First-principles data

| Formula | Symmetry | System | Theory | Remark | Result | observed |
|---|---|---|---|---|---|---|
| trigonal Lu2O2Te | P-3m1, #164 | -1% biaxial strain in the (10-10) plane | HSE06 | without LO-TO splitting | highest Γ-point phonon frequency 486 cm⁻¹ | - |
| trigonal PbSSe3Zn3 | P3m1, #156 | - | vdW-DF2 | - | conduction-band effective mass 0.78 mₑ | - |
| tetragonal I4InLiNa2 | I4/mmm, #139 | - | WC | - | Debye temperature from elastic wave velocities 148.9 K | - |
| W4Pt | R-3m | - | r2SCAN | - | V/N 15.9 Å^3/atom | - |
| tetragonal AcBaGaO4 | I4mm, #107 | - | r2SCAN+D3(BJ) | without LO-TO splitting | highest Γ-point phonon frequency 564 cm⁻¹ | - |
| tetragonal BrCl4IRb2S | I4mm, #107 | - | SOGGA | doubtful: it includes the strain energy of another functional's geometry | ΔEf -1.00 eV/atom | - |
| PbSn | R-3m | - | HSE06 | - | V/N 38.5 Å^3/atom | - |
| ClNa | - | - | QSGW | - | computed VBM–CBM gap 9.38 eV | band gap = 8.5 eV (ClNa type) |
| YSc2In2N5 | R-3m | - | PBEsol | without LO-TO splitting | highest Γ-point phonon frequency 598 cm⁻¹ | - |
| orthorhombic AsBaSb | Amm2, #38 | at 4.5 GPa | HSEsol | - | computed VBM–CBM gap 0.00 eV | - |
| orthorhombic Ag3Al5 | Amm2, #38 | - | PBEsol | - | ΔEf -0.05 eV/atom | - |
| orthorhombic AgLiS | Cmme, #67 | - | r2SCAN-L | - | ΔEf -0.82 eV/atom | - |